Computed values

Within hybrid DFT (HSE06), aluminum incorporated on the indium sublattice in antiperovskite Ni3InN (1-in-8 replacement) is found to have a density of states N(E) averaged over approximately E_F ± 0.4 eV of 0.196 states/eV per atom.
monoclinic Hf2WTiO8 [#5] was studied in r2SCAN+D3(BJ), where its density of states N(E) averaged over approximately E_F ± 0.4 eV equals 0.290 states/eV per atom, its DOS spin polarization near E_F equals 83.74 % and its largest local spin magnetic moment μ_spin equals 0.882 Bohr magnetons.
Within DFT (LDA), Hf substituting for Zr (14-fold site) in Zr3Sb4 [I4/mmm] (1 in 15) is found to have a density of states N(E) averaged over approximately E_F ± 0.4 eV of 0.556 states/eV per atom.
Within DFT-PBEsol, a neutral palladium monovacancy in tetragonal LaPd2O4 [#88] (calculated in a cell of 28 atoms) is found to have a density of states N(E) averaged over approximately E_F ± 0.4 eV of 0.748 states/eV per atom.
Within r2SCAN+SOC, a neutral lanthanum-on-palladium antisite in tetragonal La2PdCu3Al4 [#115] (calculated in a cell of 40 atoms) is found to have a density of states N(E) averaged over approximately E_F ± 0.4 eV of 0.554 states/eV per atom.
LaLuNi2Sn [Cmmm] was studied in MS0, where its density of states N(E) averaged over approximately E_F ± 0.4 eV equals 0.627 states/eV per atom.
Within optPBE-vdW, monoclinic Sb2NiCS2 [#8] is found to have a density of states N(E) averaged over approximately E_F ± 0.4 eV of 0.528 states/eV per atom.
Tantalum incorporated on the tungsten sublattice (site 1 of 2) in hexagonal W4MoN5 [#187] (1-in-16 replacement) was studied in DFT (r2SCAN) (remark: doubtful: the cells may differ in a second way, such as a distortion that only some of them made, so their differences needn't come from the stated change), where its density of states N(E) averaged over approximately E_F ± 0.4 eV equals 0.479 states/eV per atom.
A neutral Hf-on-Ga antisite in Hf2GaAl3 [R-3m] (24-atom cell) was studied in hybrid DFT (HSE06), where its density of states N(E) averaged over approximately E_F ± 0.4 eV equals 0.337 states/eV per atom.
Within MS1, gallium incorporated on the zinc sublattice in tetragonal Sr4Zn [#139] (1-in-5 replacement) is found to have a density of states N(E) averaged over approximately E_F ± 0.4 eV of 1.004 states/eV per atom.
Within r2SCAN+D3(BJ)-ATM, a neutral copper monovacancy (next to 10 Cu and 2 Zn) in cubic Cu7Zn [#225] (calculated in a cell of 32 atoms) is found to have a density of states N(E) averaged over approximately E_F ± 0.4 eV of 0.289 states/eV per atom.
Cl substituting for S (site 3 of 7) in Hf2Zr2S7Te [Pm] (1 in 14) was studied in DFT (LDA), where its density of states N(E) averaged over approximately E_F ± 0.4 eV equals 0.284 states/eV per atom.